RbAgCdTe2 in I-4m2 by HSE06+D3 => theoretical band gap 1.83 eV
GeIrSe in Pbca by r2SCAN+rVV10 => ρ_calc 10.75 g cm⁻³, energy above the convex hull of competing phases 16 meV atom⁻¹, energy of cohesion 5.28 eV per atom